First-principles data

compound; space group; functional; hole polaron mass [m_e]
GeMgP2; I-42d; DFT (r2SCAN); 0.46